First-principles data

compound; case; theory; remark; result
β-silicon nitride; O_i-C_Si complex, charge -1, spin 1/2, about C1 symmetry, nucleus: N with 3 Si at 1.72 to 1.76 Å, 2.92 Å from the atom with the most spin; hybrid DFT (HSE06); this charge is never the stable one; "a_iso(¹⁴N) 3.17 MHz; dipolar hyperfine coupling T of ¹⁴N (A∥ = A_iso + 2T) 2.85 MHz; ¹⁴N nuclear quadrupole coupling constant -1.85 MHz; electric field gradient asymmetry parameter 0.13; site spin magnetisation (Voronoi-cell integration) 0.047 electrons; s contribution to the site's PAW-sphere spin magnetisation 0.002 electrons"
SiOCH model surface of methylated a-SiO2 (2.8 Si-CH3/nm², 1.4 OH/nm²); benzaldehyde adsorbed, 1.45 nm² cell, gas at 10 Pa; transition-state theory on r²SCAN+rVV10; "not checked against measurements; a lower, reacted state exists; one patch of a glass that a learned potential made; the slab may have a lower form"; log10 of the fractional coverage of physisorbed or chemisorbed intact molecules in equilibrium with the gas at 250 °C, not counting reactions -6.2
underdense amorphous InGaZnO4 of density 4.75 g/cm³; "Ga atom (neighbours O at 1.83, 1.92, 1.92 and 2.06 Å; H at 1.71 Å; nearest metal Zn at 2.89 Å; 1.71 Å from the defect) at interstitial H (charge -1; as H on metal; nearest metals Ga at 1.7 Å, In at 2.0 Å, In at 2.4 Å, In at 3.2 Å and Ga at 3.4 Å)"; HSE06 on r²SCAN geometries; "such values missed their lab check; a learned potential made the glass; usually not the lowest form at this charge"; "⁷¹Ga quadrupole coupling constant (C_Q) 16.0 MHz; quadrupolar asymmetry parameter ηQ 0.81"
the reaction CH2OH* → CHOH* + H* on Si-terminated NbSi2(10-12); -; harmonic transition-state theory on optB88-vdW//rev-vdW-DF2; the same calculation in rev-vdW-DF2 missed its lab check on barriers; "log10 of the forward rate constant in s⁻¹ at 200 °C 2.2; log10 of the forward rate constant in s⁻¹ at 300 °C 4.2; log10 of the forward rate constant in s⁻¹ at 400 °C 5.6"
N(CH3)3 transfer from adsorbed AlH3(N(CH3)3) to the Ru(0001) surface (leaving adsorbed AlH3); -; harmonic transition-state theory on rev-vdW-DF2; "this method missed its lab check on barriers; it probably has a faster way to split"; "log10 of the forward rate constant in s⁻¹ at 200 °C 0.0; log10 of the forward rate constant in s⁻¹ at 300 °C 2.5; log10 of the forward rate constant in s⁻¹ at 400 °C 4.2; log10 of the reverse reaction rate per site in s⁻¹ at unit coverages and 300 °C 6.8; reactive sticking coefficient at 300 °C (log10) 0.0"
anatase TiO2 supercell of 16 formula units with 2 Ti replaced by Y and 1 O vacancy; lowest arrangement found, stress-free, space group Pm, the ideal anatase cell's axes a ≤ b, single domain at 0 K and fixed strain; DFT (LDA); "the same calculation in r2SCAN+rVV10 missed its lab check; the anatase cell is probably only metastable; functionals disagree on whether it's polar; the cell is polar, so this may be a frozen ferroelectric's response"; "a-axis large-signal dielectric constant κ for a ±1 MV/cm field swing 62.9; Pa(1 MV/cm) − Pa(0) 5.48 μC cm⁻²; energy-storage density W at E = 1 MV/cm (E ∥ a) 2.33 J/cm³"
substitutional N at the S site in a freestanding 2H-MoS2 monolayer under a compressive biaxial strain of 2%; -; hybrid DFT (HSE06); "a lower bound, as the guest's own compounds aren't counted; not checked against measurements"; "E^f(q = 0) at the Mo-rich limit, N chemical potential set by gaseous N2 0.68 eV; E^f(q = 0) at the S-rich limit, N chemical potential set by gaseous N2 2.12 eV"
wurtzite Al0.67Sc0.33N with Hf on 18.8% of the cation sites and compensating vacancies on 6.25% of the cation sites; stress-free, one quasi-random Al20Sc16Hf9N48 cell; r²SCAN+rVV10; this method missed its lab check; electromechanical coupling factor kt² 43.2 %
the 180° domain wall on (11-20) in wurtzite GaN; the armchair inversion boundary, at +1% biaxial strain across the polar axis; DFT (PBEsol); not checked against measurements; "DW energy 348.5 mJ/m²; Ea for one-step motion of the whole domain wall, per unit area 282.0 mJ/m²; polarization change across the domain wall 260.1 μC cm⁻²"
amorphous Ta2O5 with 4.7×10¹⁴ OH/cm²; reaction O-H* + Ru(PhEt)(Et-chd) → O-Ru(Et-chd)(PhEt·H)* (Ru(PhEt)(Et-chd) = (1-ethyl-1,4-cyclohexadiene)(ethylbenzene)ruthenium), 1.27 nm² cell; HSE06-D3(BJ)//r²SCAN+rVV10; "r2SCAN+rVV10 missed its lab check on barriers; a lower path may exist; one patch of a glass that a learned potential made; the slab has a lower form"; "surface reaction barrier starting from the adsorbed state 1.23 eV; ΔE‡ relative to the separated reactants -0.47 eV"
reaction H2* + F* → HF* + H* on Mo/Si-terminated tetragonal MoSi2(110); -; RPBE//rev-vdW-DF2; -; activation energy relative to the separately adsorbed reactants 1.07 eV
amorphous mixed oxide of indium, gallium and zinc in the atomic proportions 2:1:1; "O atom (bonded to 2 In, 1 Ga and 1 Zn; 3.26 Å from the defect) at interstitial H (charge -1; as H on metal; nearest metals Zn at 1.7 Å, In at 1.9 Å, In at 2.6 Å, Zn at 2.7 Å and In at 3.0 Å)"; DFT (r2SCAN); "such values missed their lab check; a learned potential made the glass; usually not the lowest form at this charge; the sign means little, as η is near 1"; "¹⁷O quadrupole coupling C_Q (eQV_zz/h) -0.65 MHz; quadrupolar asymmetry parameter ηQ 0.91"
hydrogen-passivated Si0.5Ge0.5(100)-2×1 surface with a single H bonded to every dimer atom; etch step (*Ge)(*GeH)(*Si)Si(OH) + H2O(g) → (*Ge)(*Si)Si(OH)2 + *GeH2 (H2O breaking the Si-Ge dimer bond), at the Si that starts bonded to O at 1.66, Si at 2.36, Ge at 2.40 and Ge at 2.46 Å, whose 2.46 Å bond breaks, 1.22 nm² cell; r²SCAN+rVV10; one random arrangement of the alloy; "outward dipole moment of the cell at the TS relative to the unreacted surface 0.29 e Å; TS Hirshfeld charge (reacting Si atom) 0.24 e; TS Hirshfeld charge (reacting Ge atom) -0.04 e; TS Hirshfeld charge (reacting O atom) -0.14 e; TS Hirshfeld charge (reacting H atom) 0.14 e; change in surface-normal dipole per cell with products adsorbed vs. the pre-reaction surface (outward positive) 0.07 e Å"
OCH3 adsorbed on hydroxylated α-Al2O3(0001), with 15.3 bridging OH per nm²; coverage 0.73 per nm², intact; r²SCAN+rVV10; -; "adsorbate charge state from Bader charge analysis (net charge, electron gain negative) -0.07 e; vacuum level shift upon adsorption 0.27 eV; adsorbate magnetic moment, Hirshfeld spin analysis, magnitude 0.90 μB"
the fcc Cu(111) / C49 HfSi2(001) junction; listed from the bottom up, matched at 19:4 surface cells, strained by up to 1.9%, each crystal's close-packed rows turned from the last one's by 1°; r²SCAN + Landauer transport; "this method missed its lab check on sharp joins of pure metals; an idealized interface; may not be converged"; "Sharvin-corrected specific resistance 5.27 fΩ m²; average electron reflection coefficient, incident from the bottom Cu 87.2 %; ⟨R⟩ from the top HfSi2 side 64.0 %; specific Landauer conductance (per unit area) 0.1435 ×10¹⁵ S/m²"
layer of adsorbed CH3O on the Al-terminated γ-TiAl(110) slab; 1.37 nm² cell; rev-vdW-DF2; not checked against measurements; "average formation energy ΔE_form per adsorbed species at 0.7 adsorbates/nm², with gaseous CH4, H2O and H2 as references -0.22 eV; average formation energy ΔE_form per adsorbed species at 2.9 adsorbates/nm², with gaseous CH4, H2O and H2 as references -0.32 eV; average formation energy ΔE_form per adsorbed species at 4.4 adsorbates/nm², with gaseous CH4, H2O and H2 as references -0.30 eV; average formation energy ΔE_form per adsorbed species at 8.8 adsorbates/nm², with gaseous CH4, H2O and H2 as references -0.14 eV"
TiN(001)/a-Al2O3/TiN(001) stack with 5.2 extra O atoms per nm²; "O atom (bonded to 3 Al at 1.75 to 1.88 Å; 3.6 Å into the amorphous Al2O3 from the electrode's outer plane) in a stack"; r²SCAN ΔSCF; "atoms' shifts narrowly missed their lab check; one small model of the interface; the stack has a lower, rebuilt form; the oxide's binding energies are probably too high"; O 1s core-electron binding energy (CEBE) from the Fermi level, with one-line calibration to experiment 530.00 eV
gas-phase dissociative electron attachment e⁻ + In(acac)3 → In(acac)2 + acac⁻; acac: acetylacetonato; r²SCAN-D4//ωB97X-D3(BJ); not checked against measurements; 0 K thermochemical limit for the reaction 1.06 eV
the Σ53 (6-41)[11-2] symmetric tilt grain boundary in fcc Cu; -; DFT (PBEsol); "not checked against measurements; the work of separation may be too high; may not be converged; may depend on the cell's size"; work of separation, W_sep 3.27 J/m2
Al at the Σ9 (221)[1-10] symmetric tilt boundary in face-centred cubic Ir; substituting for Ir, 4.51 solute atoms per nm²; LAK + Landauer transport; "the same calculation in r2SCAN missed its lab check on pure metals' clean boundaries; may not be converged"; "solute-induced increase in specific grain boundary resistance 0.358 fΩ m²; Sharvin-corrected specific resistance 1.03 fΩ m²; mean electron reflection probability 66.5 %; specific Landauer conductance (per unit area) 0.6445 ×10¹⁵ S/m²"
individual Cs atom on a substrate-free, vacancy-free h-BN single layer; -; r²SCAN+rVV10; this method missed its lab check; "Eb at the lowest-energy site, relative to the free atom (positive = bound) 0.28 eV; energy at the penetration transition state, referenced to the free atom 13.33 eV; E_f at the lowest-energy site (μ_Cs = bulk Cs) 0.50 eV; saddle-point energy for Cs permeation through the sheet, relative to bulk Cs 14.11 eV"
gaseous trimethoxyborane (B(OMe)3); "C atom (bonded to 3 H and O; one of 3 alike), isolated molecule"; HSE06 ΔSCF on r²SCAN+rVV10 geometries; -; "C 1s binding energy (referenced to the vacuum level, calibrated to one measured line) 292.23 eV; C 1s BE shift from C with 4 bonded H neighbors in CH4 vapor 1.39 eV"
solid La2(C4H14NSi2)6 (C4H14NSi2 has SMILES C[SiH](C)[N-][SiH](C)C); molecular crystal, space group P-1, 2 formula units per primitive cell; rev-vdW-DF2; -; mass density 1.333 g/cc
monoclinic ZrO2(-111) with a bridging hydroxyl coverage of 4.5 OH/nm²; reaction O-H* + SiMe3(NMe2) → O-SiMe3* + HNMe2 (first ligand exchange), 1.33 nm² cell; r²SCAN+rVV10; -; formed Si-O bond length in the final state (FS) 1.65 angstrom
h-BN-like bulk GaN (layers kept flat) with 50 cat.% Sc filling consecutive basal planes one at a time; stress-free, Ga24Sc24N48 cell; DFT (r2SCAN); not checked against measurements; relative energy with respect to the wurtzite phase 96.9 meV per formula unit
interstitial C at the Σ5 (310)[001] symmetric tilt grain boundary in fluorite CoSi2; 1.12 solute atoms per nm²; r²SCAN + Landauer transport; "this method missed its lab check on pure metals' clean boundaries; a lower structure may exist; may not be converged"; "solute-induced increase in specific grain boundary resistance 0.94 fΩ m²; Sharvin-corrected specific resistance 3.29 fΩ m²; mean electron reflection probability 72.3 %; specific Landauer conductance (per unit area) 0.2200 ×10¹⁵ S/m²"
homogeneous gas-phase silylation step Pt(CH3)2(CO)2 + SiH4 → Pt(SiH3)(CH3)(CO)2 + CH4; -; r²SCAN-D4//ωB97X-D3(BJ); not checked against measurements; H(products) − H(reactants) at 298 K -85.7 kJ/mol
AlN (aluminum nitride); Zn_i, charge +2, no free-carrier scattering, averaged over directions; PBEsol (partly with r²SCAN force constants) + T-matrix and Boltzmann transport; "the same calculation in r2SCAN missed its lab check on dopants that give free carriers; the defect's scattering is probably a little low"; "critical defect concentration for a 10% drop in κL at 300 K 2.8e+18 cm^-3; critical defect concentration for a 50% drop in κL at 300 K 4.3e+19 cm^-3"
fluorinated monoclinic HfO2(-111), with 18.3 F per nm²; "N atom (bonded to 2 C and Hf, and to Hf of the surface; N-C 1.48 to 1.49 Å, N-Hf 2.35 Å, N-surface Hf 2.16 Å) of intact adsorbed Hf(NMe2)4, coverage 0.76 per nm²"; PBEsol ΔSCF on r²SCAN+rVV10 geometries; "its lab check passed, but had no case like this; the surface is metastable, as it has a lower form; a bond of the surface opens"; N 1s XPS binding energy referred to the vacuum level of the surface before adsorption and calibrated to a single measured peak 405.50 eV
gas-phase ion-pair dissociation e⁻ + GaBrI → GaI⁺ + Br⁻ + e⁻; -; r²SCAN-D4//ωB97X-D3(BJ); not checked against measurements; 0 K thermochemical limit for the reaction 7.63 eV
Ag_Sn in free-standing monolayer 1T-SnS2; -; hybrid DFT (HSE06); "the defect holds the carrier little better than the perfect sheet does; the same atoms are lower as another defect; such values missed their lab check"; "(2+/1+) level relative to the valence band maximum -0.26 eV; (2+/1+) level's depth below the conduction band minimum 2.79 eV; charge-state transition energy E(+2/+1) on the absolute vacuum scale -7.71 eV"
gas-phase reaction As(NMe2)3 + H2O → As(NMe2)2(OH) + HNMe2; -; r²SCAN-D4//PBE0-D3(BJ); not checked against measurements; molar enthalpy of reaction, Δ_rH_m, at 298 K -21.4 kJ/mol